DFT results

Within r²SCAN with HSE06 band edges, an Au_Zr center in HfZrO4 (space group Cmmm) (in the growth that favours it most, with chemical potentials relative to the elements of 0 eV for Au and -9.04 eV for Zr) (remark: the host itself is unstable; the chemical potentials are unsure; not checked against measurements) is found to have a defect formation energy at the valence band maximum (q = +1) of 1.50 eV, a defect formation energy at the valence band maximum (q = 0) of 3.31 eV, a defect formation energy at the valence band maximum (q = -1) of 5.19 eV, a defect formation energy at the valence band maximum (q = -2) of 7.98 eV, a defect formation energy at the valence band maximum (q = -3) of 11.26 eV and a defect formation energy at mid-gap of 2.54 eV. The reaction Cl* + H* → HCl(g) (recombinative desorption; both atoms leave one Ge atom) with both atoms from the first of two neighbouring top atoms that aren't dimerised (GeH-Cl and GeH-H) on otherwise H-covered Si(001)-2×1, with its top layer of Ge (2.36 nm² cell) was studied in transition-state theory on RPBE//r²SCAN+rVV10 (remark: r2SCAN+rVV10 missed its lab check on barriers), where its log10 of the rate coefficient for crossing the barrier, in s⁻¹, at 400 °C equals 2.6, its log10 of the rate coefficient for crossing the barrier, in s⁻¹, at 600 °C equals 5.2, its log10 of the rate coefficient for crossing the barrier, in s⁻¹, at 800 °C equals 6.8 and its log10 of the rate coefficient for crossing the barrier, in s⁻¹, at 1000 °C equals 7.9. Within harmonic transition-state theory on optB88-vdW//rev-vdW-DF2, the reaction CoCp(CO)2* → CoCp(CO)* + CO* on Co/Si-terminated CoSi(100) (remark: the same calculation in rev-vdW-DF2 missed its lab check on barriers) is found to have a log10 of the rate constant of the forward reaction in s⁻¹ at 200 °C of 9.3, a log10 of the rate constant of the forward reaction in s⁻¹ at 300 °C of 9.9, a log10 of the rate constant of the forward reaction in s⁻¹ at 400 °C of 10.3, a base-10 logarithm of the per-site reverse rate constant in s⁻¹ at 300 °C and unit coverages of -0.5 and a base-10 logarithm of the reactive sticking coefficient at 300 °C of 0.0. Within PBEsol (partly with r²SCAN force constants) + T-matrix and Boltzmann transport, interstitial Fe in C (space group Fd-3m) (neutral, 2 unpaired electrons, 1e20 defects/cm³) (remark: the same calculation in r2SCAN missed its lab check; leaves out scattering by the defect's spin or reorientation; from a small supercell, whose images affect the defect strongly) is found to have a relative reduction in κ_ph (300 K) of 82 % and a defect-induced thermal resistivity at room temperature of 2.0 m K/kW. Within HSE06//r²SCAN+rVV10, the reaction HBr(g) → HBr(surface, split or whole) on HBr-treated bixbyite In2O3(111) (bare before treatment, 1.7 HBr/nm² adsorbed) (1.78 nm² cell) (remark: not checked against measurements) is found to have a ΔE_r averaged over coverage from 0 to this value of -2.54 eV and an avg. reaction energy, initial coverage 0.6 nm⁻², final coverage as stated of -2.47 eV. An In atom (bonded to 5 O; 3.76 Å from the defect) at interstitial H (charge -1; as H on metal; nearest metals Ga at 1.6 Å, Ga at 2.2 Å, In at 2.2 Å, Ga at 2.8 Å and Zn at 3.0 Å) in amorphous InGaZnO4 (cooled at 270 K/ps) was studied in DFT (r2SCAN) (remark: not checked against measurements; a learned potential made the glass; usually not the lowest form at this charge; without the cell's charged background, about 0.2 eV higher per unit of positive charge; with the core hole its sign may differ), where its In 1s binding energy shift without final-state effects, relative to the In average in the defect-free film equals -0.15 eV and its defect-induced initial-state shift in the In 1s binding energy of the same atom equals -0.07 eV. The reaction Hf(OtBu)4 → C16H35HfO4* + H* (by C-H scission; Hf(OtBu)4 = tetrakis(tert-butoxo)hafnium) at a full inhibitor layer of trimethoxy(propyl)silane (bound by Si(nPr)(OMe)3 → SiC5H13O2* + CH2O* + ½ H2; 2.0 per nm²) on pristine W(110) (1.48 nm² cell, gas at 10 Pa) was studied in transition-state theory on optB88-vdW//r²SCAN+rVV10 (remark: not checked against measurements; an unconfirmed saddle; assumes that the H is carried off; the inhibitors move aside, over an unknown barrier; with estimated vibrations), where its log10 of the net rate per site in s⁻¹ at 150 °C, ignoring competing reactions equals -12.5, its log10 of the net rate per site in s⁻¹ at 250 °C, ignoring competing reactions equals -11.5 and its log10 of the net rate per site in s⁻¹ at 350 °C, ignoring competing reactions equals -10.8. The reaction B-O + HF → B-F + H-O of one molecule with one B-O bond in borophosphosilicate glass with three B and two P to 14 Si (modelled as Si28B6P4O75) (at one 1.37 Å bond picked for a low transition state, with the attacked B bonded to 3 O, and the leaving O to 1 B and 1 Si at an angle of 127° to the bond, at the transition state) was studied in r²SCAN+rVV10 (remark: the glass is a bond-switching model), where its atoms-in-molecules (AIM) charge on the B undergoing attack equals 2.44 e, its Bader charge on the leaving O atom equals -1.55 e, its Bader charge on the F atom of the molecule equals -0.77 e and its net atomic charge of the transferred H from Bader analysis equals 0.68 e. missing oxygen atom in amorphous Ga-Zn oxide with an Ga-to-Zn atomic ratio of 1:1 (162-atom sample no. 2) was studied in HSE06 + transition-state theory with r²SCAN prefactors (remark: a learned potential made the glass; not checked against measurements; corrected for the glass's own relaxation), where its effective activation energy of defect diffusion, charge state +2, 100 to 400 °C equals 1.75 eV and its log₁₀(D₀ / cm² s⁻¹) for charge state +2, 100–400 °C equals -2.1. SiCl4 adsorbed on InP(100)-(2×2), ending in P dimers with one H each (coverage 0.72 per nm², intact) was studied in ωB97M-V//r²SCAN+rVV10 (remark: not checked against measurements; at best metastable, as a reacted form is lower in r2SCAN+rVV10), where its adsorption energy, defined as E(adsorbate/surface) − E(surface) − E(free adsorbate) equals -0.59 eV. Within rev-vdW-DF2, 2-atom Ir cluster on the clean buckled-dimer Si(100)-p(2×2) surface (lowest form found, including any reaction with the surface) (remark: the same calculation in r2SCAN+rVV10 missed its lab check; an atom lies within the surface; may include a change of the surface itself; it reacts with the surface, and a lower structure may well be missing) is found to have an E_b = [n E_adatom/slab − E_cluster/slab − (n − 1) E_slab]/n of 0.64 eV. Within scalar-relativistic MP2, an isolated pair of neutral Ne and P atoms (lowest electronic state found, head-on collision, by centre-of-mass energy) (remark: not checked against measurements) is found to have a r_min(E = 1 eV) of 2.165 angstrom, a r_min(E = 3 eV) of 1.799 angstrom, a r_min(E = 10 eV) of 1.293 angstrom, a r_min(E = 30 eV) of 1.016 angstrom, a r_min(E = 100 eV) of 0.774 angstrom and a r_min(E = 300 eV) of 0.572 angstrom.